Calculated properties

Within PBEsol + Landauer transport, the asymmetric 50.1° grain boundary (2 -3 0)/(-2 8 -7) (Σ39) in CsCl-type RhAl (remark: the same calculation in r2SCAN missed its lab check on pure metals' clean boundaries) is found to have a specific resistance of 4.16 fΩ m², a mean electron reflectivity seen from the (2 -3 0) grain of 64.6 %, a mean electron reflectivity seen from the (-2 8 -7) grain of 63.8 % and an areal Landauer conductance of 0.1544 ×10¹⁵ S/m².
the fcc Ir(111) / δ-Ni2Si(010) junction (listed from the bottom up, matched at 11:2 surface cells, strained by up to 2%, each crystal's close-packed rows turned from the last one's by 1°) was studied in r2SCAN + Landauer transport (remark: this method missed its lab check on sharp joins of pure metals; an idealized interface; may not be converged), where its specific resistance equals 1.16 fΩ m², its mean electron reflection probability for incidence from the lower Ir equals 76.0 %, its R̄ for electrons incident from the upper Ni<sub>2</sub>Si equals 30.5 % and its areal Landauer conductance equals 0.4578 ×10¹⁵ S/m².
Within LAK + Landauer transport, the Σ5 (110)/(7-10)[001] asymmetric tilt grain boundary in bcc Nb (remark: the same calculation in r2SCAN missed its lab check; may depend on the cell's size) is found to have a specific resistance of 0.667 fΩ m², a mean electron reflectivity seen from the (110) grain of 54.9 %, a mean electron reflectivity seen from the (7-10) grain of 56.3 % and an areal Landauer conductance of 0.8334 ×10¹⁵ S/m².
Within r2SCAN + Landauer transport, the Σ3 (110) twist grain boundary in fcc Rh (remark: this method missed its lab check; may not be converged) is found to have a specific resistance of 0.435 fΩ m², a mean electron reflectivity of 50.3 % and an areal Landauer conductance of 1.155 ×10¹⁵ S/m².
Within LAK + Landauer transport, MnP-type NiSi(010) / 12.3 N atoms nm⁻² / MnP-type NiSi(010) (listed from the bottom up, close-packed rows parallel) (remark: the same calculation in r2SCAN missed its lab check on sharp joins of pure metals; an idealized interface; a lower structure may exist) is found to have a specific resistance of 5.45 fΩ m², a mean electron reflectivity of 75.1 % and an areal Landauer conductance of 0.1379 ×10¹⁵ S/m².
Within PBEsol + Landauer transport, the MnP-type NiSi(010) / 7 atomic planes of N-terminated rock-salt TiN(111) / bcc Mo(110) junction (listed from the bottom up, matched at 5:19:20 surface cells, strained by up to 3%, close-packed rows parallel) (remark: the same calculation in r2SCAN missed its lab check on sharp joins of pure metals; an idealized interface; a lower structure may exist) is found to have a specific resistance of 4.33 fΩ m², an average electron backscattering probability at the interface for incidence from the lower NiSi of 69.0 %, a mean electron reflection probability for incidence from the upper Mo of 84.8 % and an areal Landauer conductance of 0.1777 ×10¹⁵ S/m².
Within LAK + Landauer transport, the Σ15 (5-12)[11-2] symmetric tilt grain boundary in CsCl-type IrAl (remark: the same calculation in r2SCAN missed its lab check on pure metals' clean boundaries) is found to have a specific resistance of 7.60 fΩ m², a mean electron reflectivity of 68.3 % and an areal Landauer conductance of 0.08979 ×10¹⁵ S/m².
Within LAK + Landauer transport, the (42-61) twin GB in MoP (WC prototype) (remark: the same calculation in r2SCAN missed its lab check on pure metals' clean boundaries) is found to have a specific resistance of 3.05 fΩ m², a mean electron reflectivity of 64.3 % and an areal Landauer conductance of 0.2107 ×10¹⁵ S/m².
Within LAK + Landauer transport, the (104)[010] symmetric tilt grain boundary in C11b WSi2 (remark: the same calculation in r2SCAN missed its lab check on pure metals' clean boundaries; sensitive to the cell, as the crystal has few channels) is found to have a specific resistance of 10.8 fΩ m², a mean electron reflectivity of 61.4 % and an areal Landauer conductance of 0.05674 ×10¹⁵ S/m².
MoSi<sub>2</sub> (C11b) (321) twin boundary was studied in PBEsol + Landauer transport (remark: the same calculation in r2SCAN missed its lab check on pure metals' clean boundaries; sensitive to the cell, as the crystal has few channels), where its specific resistance equals 29.8 fΩ m², its mean electron reflectivity equals 78.8 % and its areal Landauer conductance equals 0.02644 ×10¹⁵ S/m².
the 38.2° [111] asymmetric tilt grain boundary (0 1 -1)/(-5 8 -3) in fcc Cu was studied in PBEsol + Landauer transport (remark: the same calculation in r2SCAN missed its lab check), where its specific resistance equals 0.187 fΩ m², its mean electron reflectivity seen from the (0 1 -1) grain equals 19.1 %, its mean electron reflectivity seen from the (-5 8 -3) grain equals 16.5 % and its areal Landauer conductance equals 0.9507 ×10¹⁵ S/m².
the asymmetric 48.6° grain boundary (2 -5 0)/(-14 -1 8) (Σ87) in fcc Ir was studied in r2SCAN + Landauer transport (remark: this method missed its lab check), where its specific resistance equals 0.629 fΩ m², its mean electron reflectivity seen from the (2 -5 0) grain equals 56.3 %, its mean electron reflectivity seen from the (-14 -1 8) grain equals 56.2 % and its areal Landauer conductance equals 0.8943 ×10¹⁵ S/m².
Within PBEsol with spin–orbit coupling + Landauer transport, the bcc W(110)/W(110) interface with 12.3 × 10¹⁴ H atoms/cm² between the two sides (listed from the bottom up, close-packed rows parallel) (remark: the same calculation in r2SCAN missed its lab check on sharp joins of pure metals; an idealized interface; a lower structure may exist) is found to have a specific resistance of 0.534 fΩ m², a mean electron reflectivity of 28.6 % and an areal Landauer conductance of 0.5354 ×10¹⁵ S/m².
Within r2SCAN + Landauer transport, the (11-25) symmetric tilt grain boundary about the [1-100] axis in hcp Ru (remark: this method missed its lab check; may not be converged) is found to have a specific resistance of 0.639 fΩ m², a mean electron reflectivity of 53.0 % and an areal Landauer conductance of 0.8295 ×10¹⁵ S/m².
Within LAK + Landauer transport, the L12 Al3Sc(111) / 4 atomic planes of hcp Ru(0001) / L12 Al3Sc(111) junction (listed from the bottom up, matched at 3:13:3 surface cells, strained by up to 1.8%, each crystal's close-packed rows turned from the last one's by 16° then 16°, the two leads aligned) (remark: the same calculation in r2SCAN missed its lab check on sharp joins of pure metals; an idealized interface) is found to have a specific resistance of 2.00 fΩ m², a mean electron reflectivity of 52.2 % and an areal Landauer conductance of 0.2610 ×10¹⁵ S/m².
Within r2SCAN + Landauer transport, the Σ3 (110)/(114)[1-10] asymmetric tilt grain boundary in bcc Ta (remark: this method missed its lab check; may depend on the cell's size) is found to have a specific resistance of 1.23 fΩ m², a mean electron reflectivity seen from the (110) grain of 67.6 %, a mean electron reflectivity seen from the (114) grain of 68.5 % and an areal Landauer conductance of 0.5535 ×10¹⁵ S/m².
the bcc Mo(110)/Mo(110) interface with 12.5 × 10¹⁴ C atoms/cm² between the two sides (listed from the bottom up, close-packed rows parallel) was studied in r2SCAN + Landauer transport (remark: this method missed its lab check on sharp joins of pure metals; an idealized interface; a lower structure may exist), where its specific resistance equals 1.38 fΩ m², its mean electron reflectivity equals 61.5 % and its areal Landauer conductance equals 0.4453 ×10¹⁵ S/m².
Within LAK + Landauer transport, the bcc Mo(110)/melt-quenched MoO<sub>3</sub>/bcc Mo(110) junction with a MoO<sub>3</sub> thickness of about 4 Å (the lowest in energy of 3 small samples, listed from the bottom up, close-packed rows parallel) (remark: the same calculation in r2SCAN missed its lab check on sharp joins of pure metals; a learned potential made the glass; the film has reacted with the leads) is found to have a specific resistance of 4.49 fΩ m², a mean electron reflectivity of 83.4 % and an areal Landauer conductance of 0.1856 ×10¹⁵ S/m².
Within LAK + Landauer transport, the Mo2N (fcc metal with ordered N in half of its octahedral holes)(001) / hcp Ru(0001) junction (listed from the bottom up, matched at 6:17 surface cells, strained by up to 1.8%, each crystal's close-packed rows turned from the last one's by 4°) (remark: the same calculation in r2SCAN missed its lab check on sharp joins of pure metals; an idealized interface; may not be converged) is found to have a specific resistance of 2.13 fΩ m², an average electron backscattering probability at the interface for incidence from the lower Mo<sub>2</sub>N of 52.3 %, a mean electron reflection probability for incidence from the upper Ru of 81.5 % and an areal Landauer conductance of 0.3142 ×10¹⁵ S/m².
the Σ29 (423)[11-2] symmetric tilt grain boundary in CsCl-type RuAl was studied in PBEsol + Landauer transport (remark: the same calculation in r2SCAN missed its lab check on pure metals' clean boundaries), where its specific resistance equals 1.01 fΩ m², its mean electron reflectivity equals 58.2 % and its areal Landauer conductance equals 0.5761 ×10¹⁵ S/m².
the CsCl-type NiAl(110) / about 5 Å of melt-quenched TaN / CsCl-type NiAl(110) junction (the lowest in energy of 3 small samples, listed from the bottom up, close-packed rows parallel) was studied in PBEsol + Landauer transport (remark: the same calculation in r2SCAN missed its lab check on sharp joins of pure metals; a learned potential made the glass; the film has reacted with the leads), where its specific resistance equals 2.54 fΩ m², its mean electron reflectivity equals 72.7 % and its areal Landauer conductance equals 0.2860 ×10¹⁵ S/m².
Within PBEsol + Landauer transport, the fcc-Rh(111)/bcc-Ta(110) (7 ML)/fcc-Rh(111) junction (listed from the bottom up, matched at 11:9:11 surface cells, strained by up to 0.4%, each crystal's close-packed rows turned from the last one's by 5° then 5°, the two leads aligned) (remark: the same calculation in r2SCAN missed its lab check on sharp joins of pure metals; an idealized interface) is found to have a specific resistance of 1.46 fΩ m², a mean electron reflectivity of 76.2 % and an areal Landauer conductance of 0.5231 ×10¹⁵ S/m².
the (10-12) symmetric tilt grain boundary about the [1-210] axis in hcp Re was studied in r2SCAN + Landauer transport (remark: this method missed its lab check), where its specific resistance equals 0.628 fΩ m², its mean electron reflectivity equals 45.3 % and its areal Landauer conductance equals 0.7217 ×10¹⁵ S/m².
Within LAK + Landauer transport, the Rh2Si-terminated MnP-type RhSi(101) / 2.6 O atoms per nm² / Rh2Si-terminated MnP-type RhSi(101) junction (listed from the bottom up, close-packed rows parallel, the two leads aligned) (remark: the same calculation in r2SCAN missed its lab check on sharp joins of pure metals; an idealized interface; may not be converged; sensitive to the cell, as the crystal has few channels; a lower structure may exist) is found to have a specific resistance of 12.3 fΩ m², a mean electron reflectivity of 68.9 % and an areal Landauer conductance of 0.05615 ×10¹⁵ S/m².
the hcp Ti(0001) / Al-terminated θ-CuAl2(110) junction (listed from the bottom up, matched at 3:1 surface cells, strained by up to 3%, close-packed rows parallel) was studied in LDA + Landauer transport (remark: the same calculation in r2SCAN missed its lab check on sharp joins of pure metals; an idealized interface; may not be converged; its magnetic state is unsure), where its specific resistance equals 6.34 fΩ m², its mean electron reflection probability for incidence from the lower Ti equals 82.4 %, its R̄ for electrons incident from the upper CuAl<sub>2</sub> equals 86.0 % and its areal Landauer conductance equals 0.1328 ×10¹⁵ S/m².
the C11b WSi2(110) / 4 atomic planes of rock-salt TiN(001) / C11b WSi2(110) junction (listed from the bottom up, matched at 6:12:6 surface cells, strained by up to 2.3%, each crystal's close-packed rows turned from the last one's by 3° then 3°) was studied in LAK + Landauer transport (remark: the same calculation in r2SCAN missed its lab check on sharp joins of pure metals; an idealized interface; sensitive to the cell, as the crystal has few channels), where its specific resistance equals 9.96 fΩ m², its mean electron reflectivity equals 56.1 % and its areal Landauer conductance equals 0.05629 ×10¹⁵ S/m².
Within PBEsol + Landauer transport, Os<sub>2</sub>Al<sub>3</sub>-type Ru<sub>2</sub>Al<sub>3</sub>(110) / 3.2 O atoms nm⁻² / Os<sub>2</sub>Al<sub>3</sub>-type Ru<sub>2</sub>Al<sub>3</sub>(110) (listed from the bottom up, close-packed rows parallel) (remark: the same calculation in r2SCAN missed its lab check on sharp joins of pure metals; an idealized interface) is found to have a specific resistance of 1.03 fΩ m², a mean electron reflectivity of 34.9 % and an areal Landauer conductance of 0.3387 ×10¹⁵ S/m².
the Σ25 (534)[11-2] symmetric tilt grain boundary in fcc Al was studied in r2SCAN + Landauer transport (remark: this method missed its lab check), where its specific resistance equals 0.376 fΩ m², its mean electron reflectivity equals 34.4 % and its areal Landauer conductance equals 0.9145 ×10¹⁵ S/m².
the bcc W(110) / C54 TiSi2(001) junction (listed from the bottom up, matched at 11:4 surface cells, strained by up to 1.7%, each crystal's close-packed rows turned from the last one's by 12°, with a the shortest axis and c the longest) was studied in LAK + Landauer transport (remark: the same calculation in r2SCAN missed its lab check on sharp joins of pure metals; an idealized interface), where its specific resistance equals 2.08 fΩ m², its mean electron reflection probability for incidence from the lower W equals 61.6 %, its R̄ for electrons incident from the upper TiSi<sub>2</sub> equals 49.6 % and its areal Landauer conductance equals 0.2678 ×10¹⁵ S/m².
the hcp Ru(0001) / 2.4 O atoms per nm² / CsCl-type NiAl(110) junction (listed from the bottom up, matched at 13:7 surface cells, strained by up to 1.1%, close-packed rows parallel) was studied in r2SCAN + Landauer transport (remark: this method missed its lab check on sharp joins of pure metals; an idealized interface; a lower structure may exist), where its specific resistance equals 1.34 fΩ m², its mean electron reflection probability for incidence from the lower Ru equals 72.1 %, its R̄ for electrons incident from the upper NiAl equals 54.1 % and its areal Landauer conductance equals 0.4718 ×10¹⁵ S/m².
Within PBEsol + Landauer transport, the Σ17(530) coincidence site lattice boundary between fcc silver grains tilted symmetrically about [001] (remark: the same calculation in r2SCAN missed its lab check) is found to have a specific resistance of 0.142 fΩ m², a mean electron reflectivity of 11.3 % and an areal Landauer conductance of 0.7928 ×10¹⁵ S/m².
Within PBEsol + Landauer transport, the Σ5 (310)[001] symmetric tilt grain boundary in rock-salt ZrN (remark: the same calculation in r2SCAN missed its lab check on pure metals' clean boundaries) is found to have a specific resistance of 1.28 fΩ m², a mean electron reflectivity of 58.2 % and an areal Landauer conductance of 0.4538 ×10¹⁵ S/m².